formula & space group & case & method & remark & result \\
\hline
ordered Hg0.25Cd0.75S & R3m, No. 160 & in the HgZn3S4 lattice & r2SCAN meta-GGA & - & mean distance to the nearest neighbour 2.383 Å; mean distance from the Cd site to its 4 nearest neighbours 2.385 Å \\
GaAlNAs & P2221 & +2% biaxial strain in the (010) plane, other dimensions held & r2SCAN meta-GGA & - & mean distance to the nearest neighbour 2.126 Å; shortest distance from Ga to its first shell of neighbours 2.141 Å; longest distance from Ga to its first shell of neighbours 2.141 Å \\
palladium gallium sulfide (PdGa2S4) & C2/m, No. 12 & in the FeGa2S4 lattice & rVV10 & - & mean distance to the nearest neighbour 2.310 Å; mean distance from the Pd site to its 6 nearest neighbours 2.463 Å \\
intermetallic Ta2ZnAl & Amm2, No. 38 & +3% (001) biaxial strain, out-of-plane dimension fixed & r2SCAN meta-GGA & - & mean distance to the nearest neighbour 2.654 Å; shortest distance from Ta to its first shell of neighbours 2.750 Å; longest distance from Ta to its first shell of neighbours 3.088 Å \\
ordered Zn0.5Hg0.5Se0.25Te0.75 & P3m1, No. 156 & -2.4% (10-10) biaxial strain, out-of-plane dimension fixed & r2SCAN meta-GGA & - & mean distance to the nearest neighbour 2.615 Å; shortest distance from Zn to its first shell of neighbours 2.600 Å; longest distance from Zn to its first shell of neighbours 2.648 Å \\
PbTe2 & I4/mcm & +2.25% shear strain between [110] and [001] & r2SCAN meta-GGA & - & mean distance to the nearest neighbour 2.974 Å; shortest distance from Pb to its first shell of neighbours 3.365 Å; longest distance from Pb to its first shell of neighbours 3.445 Å \\
Li2SiSSe2 & Cmc2_1, No. 36 & in the Li2GeSSe2 lattice & HSE06 hybrid DFT & - & mean distance to the nearest neighbour 2.331 Å; mean distance from the Si site to its 4 nearest neighbours 2.227 Å \\
RbNaCdF6 & P312 & +3% shear strain between [11-20] and [0001] & r2SCAN meta-GGA & - & mean distance to the nearest neighbour 2.157 Å; longest distance from F to its first shell of neighbours 2.289 Å \\
intermetallic SrYPt2 & Amm2, No. 38 & in the CaYPt2 lattice & r2SCAN meta-GGA & - & mean distance to the nearest neighbour 2.861 Å; mean distance from the Sr site to its 7 nearest neighbours 3.006 Å \\
Sr2SiO4 & I4/mmm & on the lattice of Ca2SiO4 & r2SCAN meta-GGA & - & mean distance to the nearest neighbour 1.937 Å; mean distance from the Sr site to its 9 nearest neighbours 2.487 Å \\
titanium platinum silicide (TiPtSi) & P6_3mc, No. 186 & in the TiCoSi lattice & r2SCAN meta-GGA & - & mean distance to the nearest neighbour 2.388 Å; mean distance from the Pt site to its 7 nearest neighbours 2.429 Å \\
BaAg2SnS2Se2 & C2, No. 5 & +2% (001) biaxial strain, out-of-plane dimension fixed & HSE06 hybrid DFT & - & mean distance to the nearest neighbour 2.584 Å; shortest distance from Ag to its first shell of neighbours 2.470 Å; longest distance from Ag to its first shell of neighbours 3.147 Å \\
yttrium aluminum nitride (Y3AlN) & Pm-3m, No. 221 & in the Sc3AlN lattice & r2SCAN meta-GGA & - & mean distance to the nearest neighbour 2.389 Å; mean distance from the Y site to its 2 nearest neighbours 2.206 Å \\
magnesium beryllium phosphide (MgBe2P2) & P-3m1, No. 164 & in the MgBe2As2 lattice & r2SCAN meta-GGA & - & mean distance to the nearest neighbour 2.381 Å; mean distance from the P site to its 4 nearest neighbours 2.282 Å \\
KMgCuS2 & P2/c & +4.5% shear strain between [001] and [010] & r2SCAN meta-GGA & - & mean distance to the nearest neighbour 2.424 Å; shortest distance from Cu to its first shell of neighbours 2.133 Å; longest distance from Cu to its first shell of neighbours 2.136 Å \\
intermetallic YZrSn & P4/nmm, No. 129 & in the YZrBi lattice & r2SCAN meta-GGA & - & mean distance to the nearest neighbour 3.118 Å; mean distance from the Sn site to its 9 nearest neighbours 3.154 Å \\
intermetallic TaRu3 & I4/mmm, No. 139 & in the WRu3 lattice & r2SCAN meta-GGA & - & mean distance to the nearest neighbour 2.707 Å; mean distance from the Ta site to its 12 nearest neighbours 2.712 Å \\
AlGa2AsO7 & Cm, No. 8 & in the AlGa2PO7 lattice & r2SCAN meta-GGA & - & mean distance to the nearest neighbour 1.745 Å; mean distance from the As site to its 4 nearest neighbours 1.660 Å \\
strontium gallium tin silicide (Sr3Ga2SnSi) & Imm2, No. 44 & [001], [100] shear strain component = +1.5% & r2SCAN meta-GGA & - & mean distance to the nearest neighbour 2.876 Å; shortest distance from Sn to its first shell of neighbours 2.660 Å; longest distance from Sn to its first shell of neighbours 2.671 Å \\
AgAcPH & P4/nmm & +2.4% shear strain between [100] and [001] & r2SCAN meta-GGA & - & mean distance to the nearest neighbour 2.625 Å; shortest distance from H to its first shell of neighbours 2.572 Å; longest distance from H to its first shell of neighbours 2.611 Å \\
intermetallic ScTiRuFe & F-43m, No. 216 & in the ScZrRuFe lattice & r2SCAN meta-GGA & doubtful & mean distance to the nearest neighbour 2.753 Å; mean distance from the Ti site to its 8 nearest neighbours 2.753 Å \\
rubidium niobium selenide (RbNbSe3) & Cmc2_1, No. 36 & +2% (001) biaxial strain, out-of-plane dimension fixed & r2SCAN meta-GGA & - & mean distance to the nearest neighbour 2.699 Å; shortest distance from Se to its first shell of neighbours 2.412 Å; longest distance from Se to its first shell of neighbours 2.916 Å \\
Pb2Zn5S5Te2 & R3m, No. 160 & in the Cd2Zn5S5Te2 lattice & r2SCAN meta-GGA & - & mean distance to the nearest neighbour 2.405 Å; mean distance from the Pb site to its 4 nearest neighbours 2.732 Å \\
BiPO2F6 & P-1, No. 2 & in the SbPO2F6 lattice & r2SCAN+D3(BJ) & - & mean distance to the nearest neighbour 1.741 Å; mean distance from the Bi site to its 6 nearest neighbours 2.030 Å \\